DFT results

At the PET-OMat-S (machine-learned potential) level, B2 Ba1 Pt2 (space group I4/mmm) shows a bulk modulus B0 of 101 GPa.

According to PET-OMat-S (machine-learned potential), Eu2Pt6Si (space group C2/m) has a V/N of 19 Å³/atom.

According to DFT (r2SCAN), Ca1 Ge1 O7 Si1 Zr1 (space group P1) ((001) biaxial strain, ε = -2.4%) has a strain energy per atom of 11.00 meV/atom and a mean in-plane stress σ∥ (positive = tensile) of -5.439 GPa.

At the WC level, Na1 Po1 Rb1 (space group P4/nmm) shows a calculated minimum direct band gap of 1.209 eV.

According to rSCAN, Al1 Ni2 Ta1 (space group P4/mmm) has an average DOS within approximately ±0.2 eV of the Fermi level of 0.639 states/eV per atom and an average vF of 4.735 10⁵ m/s.

According to rev-vdW-DF2, Se8 V1 W3 (space group P6̄m2) (+1.6% biaxial strain in (101̄0), no Poisson relaxation) has a net magnetization of 0.1 Bohr magnetons per atom.

At the AM05 level, S1 Se3 Zn4 (space group Amm2) shows a direction-averaged hole mass mh (harmonic mean) of 0.272 m₀.

According to HSE06+BSE, H2 I1 Li1 (space group P2₁/m) ((001) biaxial strain, ε = +0.75%) has a lowest direct exciton binding energy of 1.171 eV, an energy of the lowest optically active exciton of 4.606 eV and a refractive index at 589 nm including excitonic effects of 2.010.

At the PET-OMat-S (machine-learned potential) level, Ir1 Ti5 (space group P4/mmm) shows an enthalpy of formation of -0.3 eV/atom.

At the PET-OMat-S (machine-learned potential) level, Co1 Mg4 S1 Te4 (space group I4̄) shows a Hill-averaged shear modulus GH of 14.81 GPa, a VRH Young's modulus of 39.56 GPa, an elastic tensor component C11 of 56.28 GPa, an elastic tensor component C12 of 30.50 GPa, an elastic tensor component C13 of 33.87 GPa and an elastic tensor component C33 of 52.64 GPa.

According to DFT-PBEsol, Ba2 Cu1 F2 O2 (space group I4/mmm) (external pressure of 2 GPa) has an average DOS within approximately ±0.2 eV of the Fermi level of 0.104 states/eV per atom.

At the DFT-PBEsol level, Ni3 Rh2 (space group Immm) shows a V/N of 12 Å³/atom.

According to DFT-PBEsol, Ir1 Ni1 Ru4 (space group P3m1) has an average DOS within approximately ±0.2 eV of the Fermi level of 0.953 states/eV per atom.

At the DFT (r2SCAN) level, Mg2CdTe3 (space group I4/mmm) shows a V/N of 27 Å³/atom.

At the PET-OMat-S (machine-learned potential) level, Ti3VCr2N2 (space group P-3m1) shows an enthalpy of formation of -0.7 eV/atom.

According to DFT-PBEsol, Al1 Ce2 Cu2 Ga5 (space group Amm2) has an average DOS within approximately ±0.2 eV of the Fermi level of 1.754 states/eV per atom and a maximum site-projected spin moment of 0.399 μB.

According to r2SCAN+rVV10, A15 Mo3Sn (space group Pm-3n) has a V/N of 16 Å³/atom.

At the hybrid DFT (HSE06) level, Li1 Na1 Nb2 S4 (space group P3̄m1) shows a mass density of 4.303 g/cm^3, a mean nearest-neighbour (NN) spacing of 2.534 Å, an a of 3.367 Å, a lattice constant c of 13.52 Å and an average distance from the Nb site to its 6 nearest neighbors of 2.488 Å.

According to TPSS, In1 Nb1 Pt2 (space group P4/mmm) has an average DOS within approximately ±0.2 eV of the Fermi level of 0.695 states/eV per atom.

At the DFT (LDA) level, SnPd2Cu (space group P4/mmm) shows an elastic-constant Debye temperature TD of 308.6 K.

At the DFT (LDA) level, LiAg2PS4 (space group I-42m) shows a calculated E_gap of 1.5 eV.

According to DFT (r2SCAN), B5 N2 P1 Sb2 (space group Imm2) has an enthalpy of formation of 0.5 eV/atom.

At the DFT (LDA) level, Ag1 Cl6 Sr1 (space group R3̄m) (remark: doubtful: it relaxed to a cell whose proportions differ from the given one's by over 8%) shows an enthalpy of formation of -1.3 eV/atom.

At the MS-B86bl level, As1 Br1 C1 (space group R3m) (remark: doubtful: it includes the strain energy of another functional's geometry) shows an enthalpy of formation of 1.0 eV/atom.